Simulation summary

4H-silicon carbide, C-Mg pair (CSi–MgSi), 4H polytype, charge 0, C1 but nearly Cs symmetry, local vibrational mode: the highest of 4, mainly a stretch of C-C
functional: r²SCAN
remark: the ground state's spin is unsure
isotope shift of the harmonic wavenumber (¹³C in place of ¹²C at the defect's C): -25.2 cm-1
isotope shift of the harmonic wavenumber (¹³C in place of ¹²C at a C 1.42 Å from the defect's C): -19.9 cm-1

silicon, C-Zn pair (CSi–ZnSi), charge 0, C3v symmetry, local vibrational mode: the highest of 2, 2-fold degenerate
functional: r²SCAN
remark: a nearby empty level may soften the modes too much; another spin is lower in r2SCAN
isotope shift of the harmonic wavenumber (¹³C in place of ¹²C at the defect's C): -20.3 cm-1

wurtzite ZnO [P63mc], F on O's site next to N on O's site, charge 0, Cs symmetry, local vibrational mode: the highest of 4, mainly a stretch of Zn-N
functional: r²SCAN
remark: its lab check passed, but had no case like this
isotope shift of the harmonic wavenumber (¹⁵N in place of ¹⁴N at the defect's N): -20.1 cm-1

HfZrO4 [Pc], C on O's site next to Mg on Hf's site, polar orthorhombic phase, Hf and Zr in alternate (001) planes, charge +2, at a 3-fold site of O, C1 symmetry, local vibrational mode: the 2nd highest of 3, mainly a stretch of O-C
functional: r²SCAN
remark: its lab check passed, but had no case like this
isotope shift of the harmonic wavenumber (¹³C in place of ¹²C at the defect's C): -30.3 cm-1
isotope shift of the harmonic wavenumber (¹⁸O in place of ¹⁶O at an O 1.32 Å from the defect's C): -19.7 cm-1

monoclinic zirconia, interstitial C atom (C_i), charge +4, C1 symmetry, local vibrational mode: the 4th highest of 4
functional: r²SCAN
remark: its lab check passed, but had no case like this; the structure may be metastable in r2SCAN; may lie within the host's longitudinal optical band
isotope shift of the harmonic wavenumber (¹³C in place of ¹²C at the defect's C): -22.6 cm-1

wurtzite GaN [P63mc], Ge on Ga's site next to Li on Ga's site, charge -1, Cs symmetry, local vibrational mode: the 7th highest of 8, in a phonon gap
functional: r²SCAN
remark: its lab check passed, but had no case like this
isotope shift of the harmonic wavenumber (⁶Li in place of ⁷Li at the defect's Li): 10.1 cm-1
isotope shift of the harmonic wavenumber (¹⁵N in place of ¹⁴N at an N 2.08 Å from the defect's Li): -3.9 cm-1

sapphire (alumina), Ga-H pair (Ga_Al–H_i), charge +1, C1 symmetry, local vibrational mode: the 2nd highest of 3, a bend or wag of H across its bond to O
functional: r²SCAN
isotope shift of the harmonic wavenumber (D in place of the defect's H): -336.3 cm-1
harmonic H/D wavenumber ratio (D in place of the defect's H): 1.360

monoclinic hafnium oxide, Lu-Si pair (LuHf–SiHf), charge -1, C1 symmetry, local vibrational mode: the highest of 2, mainly a stretch of O-Si
functional: r²SCAN
remark: its lab check passed, but had no case like this
isotope shift of the harmonic wavenumber (³⁰Si in place of ²⁸Si at the defect's Si): -5.6 cm-1
isotope shift of the harmonic wavenumber (¹⁸O in place of ¹⁶O at an O 1.63 Å from the defect's Si): -40.3 cm-1

α-quartz silica, interstitial B atom (B_i), charge +1, C1 symmetry, local vibrational mode: the 3rd highest of 3, mainly a stretch of O-B, in a phonon gap
functional: r²SCAN
remark: its lab check passed, but had no case like this; the structure may be metastable in r2SCAN; may lie within the host's longitudinal optical band
isotope shift of the harmonic wavenumber (¹⁰B in place of ¹¹B at the defect's B): 20.6 cm-1

2H-molybdenum disulfide [P63/mmc], N-Ta pair (NS–TaMo), 2H polytype, at the measured lattice, charge 0, Cs symmetry, local vibrational mode: the highest of 4, mainly a stretch of Ta-N
functional: r²SCAN
isotope shift of the harmonic wavenumber (¹⁵N in place of ¹⁴N at the defect's N): -19.4 cm-1

germanium, substitutional N dopant (NGe), at the measured lattice, charge -1, C3v symmetry, local vibrational mode: the only one, 2-fold degenerate
functional: r²SCAN
remark: may depend on the cell's size and k-points
isotope shift of the harmonic wavenumber (¹⁵N in place of ¹⁴N at the defect's N): -17.4 cm-1

β-silicon nitride, native N interstitial (N_i), charge 0, C1 but nearly Cs symmetry, local vibrational mode: the highest of 2, mainly a stretch of N-N
functional: r²SCAN
isotope shift of the harmonic wavenumber (¹⁵N in place of ¹⁴N at the defect's N): -26.0 cm-1
isotope shift of the harmonic wavenumber (¹⁵N in place of ¹⁴N at an N 1.32 Å from the defect's N): -23.4 cm-1

zinc-blende Si0.5Ge0.5 [F-43m], F-O pair (F_i–O_i), an ordered alloy, charge -1, Cs symmetry, local vibrational mode: the 4th highest of 7 found about its light atoms, mostly of atoms other than the defect's O and F
functional: r²SCAN
remark: the defect has a further local mode, which wasn't calculated
isotope shift of the harmonic wavenumber (³⁰Si in place of ²⁸Si at a Si 1.63 Å from the defect's O): -10.9 cm-1

gallium arsenide, N-vacancy pair (NAs–VAs), charge -1, C1 symmetry, local vibrational mode: the highest of 3
functional: r²SCAN
isotope shift of the harmonic wavenumber (¹⁵N in place of ¹⁴N at the defect's N): -15.0 cm-1

monoclinic gallium oxide, F-H pair (F_O–H_i), charge 0, at a 3-fold site of O, C1 symmetry, local vibrational mode: the highest of 3, mainly a stretch of Ga-H
functional: r²SCAN
remark: rough, as the stretch pulls hard on its neighbours
isotope shift of the harmonic wavenumber (D in place of the defect's H): -523.3 cm-1
harmonic H/D wavenumber ratio (D in place of the defect's H): 1.401

bixbyite indium oxide [Ia-3], P on the O site (PO), charge +1, C1 symmetry, local vibrational mode: the only one, mainly a stretch of O-P
functional: r²SCAN
remark: its lab check passed, but had no case like this
isotope shift of the harmonic wavenumber (¹⁸O in place of ¹⁶O at an O 1.70 Å from the defect's P): -27.5 cm-1